H-terminated Si(100)-(2×1) (one H per dimer atom), band of the antisymmetric C-H stretch of CH3 bonded to N (one mode per cell) at the reacting site after the step Si-H* + Hf(NEtMe)4 → Si-NEtMe* + HfH(NEtMe)3, lateral cell size 1.2 nm² | rev-vdW-DF2 (remark: the product may have lower forms) | harmonic wavenumber: 3001 cm-1
α-cristobalite SiO2(101) with a single-silanol density of 4.9 nm⁻², band of the rock of CH3 bonded to C (2 modes per cell) at the reacting site after the step O-H* + Ru(EtCp)(dmpd) → O-Ru(EtCp)* + Hdmpd (dmpd = 2,4-dimethylpentadienyl), lateral cell size 1.6 nm² | r2SCAN+rVV10 (remark: such values missed their lab check in r2SCAN+rVV10; the product may have lower forms) | harmonic wavenumber (intensity-weighted mean): 1077 cm-1 | harmonic wavenumber with D in place of H: 889 cm-1
β-silicon nitride, interstitial O atom, charge +1, C1 symmetry, local vibrational mode: the only one, mainly a stretch of N-O | r2SCAN | harmonic wavenumber: 1305 cm-1 | harmonic wavenumber (¹⁸O in place of ¹⁶O at the defect's O): 1265 cm-1 | harmonic wavenumber (¹⁵N in place of ¹⁴N at an N 1.32 Å from the defect's O): 1288 cm-1
hydroxylated (-111)-oriented monoclinic HfO2 surface with 2.3 × 10¹⁴ terminal and 2.3 × 10¹⁴ bridging OH per cm², band of the bend of OH bonded to two Hf (the 2nd highest in wavenumber of 5 such; 2 modes per cell) at the reacting site after the step (O)2HfCl2* + H2O → (O)2HfCl(OH)* + HCl (earlier: HfCl4 binds at O-H and loses Cl as HCl, then the grafted group loses Cl as HCl to another O-H), lateral cell size 1.3 nm² | rev-vdW-DF2 (remark: such values missed their lab check in r2SCAN+rVV10; the product may have lower forms) | harmonic wavenumber (intensity-weighted mean): 934 cm-1